Simulation summary

[DFT-HSE06] LiMgBN2 (space group I-4m2, #119), (100) slab, slab thickness = 3.8 Å: ionization potential = 5.44 eV
[EV93] WMoS3Se (space group Cm, #8), ultrathin sheet, 3-layer stack (remark: doubtful): ionization potential = 5.32 eV
[HISS] Hg3S2Se (space group Cc), (010) surface, 12.7 Å film: ionization potential = 6.25 eV
[DFT-r2SCAN] silver indium diselenide (space group P3m1, #156), (11-20) slab, slab thickness = 6.4 Å: ionization potential = 5.51 eV
[HSEsol] half-Heusler ThRhSb, (110) slab, slab thickness = 9.4 Å: ionization potential = 3.85 eV
[HSEsol] ordered SrSe0.8Te0.2 (space group I4/m, #87), (001) slab, slab thickness = 9.4 Å: ionization potential = 5.04 eV
[HISS] SrAgBi (space group P63mc, #186), (11-20) slab, slab thickness = 7.3 Å: ionization potential = 4.11 eV
[SCAN+rVV10] NiAs-type barium monoxide (space group P63/mmc, #194), (11-20) slab, slab thickness = 3.7 Å: ionization potential = 2.13 eV [measured: BaO (Fm-3m): ionisation energy 5 eV (photoemission threshold)]
[DFT-HSE06] alpha-copper(II) pyrovanadate, (010) slab, slab thickness = 15.2 Å (remark: not the ground state): ionization potential = 7.84 eV
[DFT-HSE06] FePb2C6N6 (space group P-3, #147), ultrathin sheet, 1L: ionization potential = 5.49 eV
[HISS] NdSF (space group P4/nmm), (001) surface, 6.8 Å film: ionization potential = 7.53 eV
[r2SCAN+D3(BJ)-ATM] cadmium metastannate (space group R3c, #161), (11-20) slab, slab thickness = 8.3 Å: ionization potential = 6.73 eV